First-principles data

AbA CaC-stacked van der Waals heterostructure of monolayer MoSSe (S-Mo-Se, S side down) on monolayer MoSe2, stacking listed bottom to top, anions in uppercase, layers strained to a common in-plane lattice constant / HSE06-D3(BJ) on r²SCAN+rVV10 geometries (remark: not checked against measurements; sensitive to the layer spacing, which this method didn't relax) / energy difference ΔE with respect to the AbA BcB stacking order 10.33 meV per unit cell
AbA CaC-stacked van der Waals heterostructure of monolayer MoSSe (Se-Mo-S, Se side down) on monolayer WSe2, stacking listed bottom to top, anions in uppercase, layers strained to a common in-plane lattice constant / r²SCAN+rVV10 (remark: not checked against measurements) / energy difference ΔE with respect to the AbA BcB stacking order 0.65 meV per unit cell / d_int (distance between the layers' facing atomic planes) 3.302 Å / electrostatic potential jump from the vacuum below to the vacuum above -721.0 mV / interlayer shear phonon frequency with the layers treated as rigid 15.5 1/cm / ω_LBM (rigid layers) 27.8 1/cm / interlayer electron transfer (bottom to top) -0.29 ×10¹² cm⁻²
AA-stacked bilayer WS2 (parallel, AbA AbA), under -2% biaxial strain, stacking listed bottom to top, anions in uppercase / optB86b-vdW (remark: not checked against measurements; sensitive to the choice of valence shells) / energy difference ΔE with respect to the AbA BcB stacking order 61.00 meV per unit cell / d_int (distance between the layers' facing atomic planes) 3.649 Å
parallel bilayer of MoSe2 with its upper layer shifted 5/12 of the cell's long diagonal from AbA AbA stacking, at -1% biaxial strain, sites lettered from the bottom, anions in capitals, AbA BcB is at 1/3 / r²SCAN+rVV10 (remark: not checked against measurements) / energy difference ΔE with respect to the AbA BcB stacking order 8.12 meV per unit cell / d_int (distance between the layers' facing atomic planes) 3.338 Å / electrostatic potential jump from the vacuum below to the vacuum above -28.9 mV